Q: What does HSE06 give for the N_O–Mg_Hf complex in polar orthorhombic HfO₂ [Pca2₁, #29] (charge +2, spin 1/2, on the O site with 3 Hf at a mean 2.10 Å, about C1 symmetry, nucleus: O with 4 Hf at 2.12 to 2.28 Å, 2.55 Å from the atom with the most spin) (remark: the electron may be partly the host's own)?
A: The ¹⁷O principal hyperfine coupling constant (smallest in magnitude) is -1.58 MHz, the ¹⁷O HFC principal value A_ii (second largest in magnitude) is -1.65 MHz, the largest-magnitude principal value of the ¹⁷O hyperfine tensor is -9.85 MHz and the core correction A_1c to the ¹⁷O Fermi-contact hyperfine coupling is 1.85 MHz.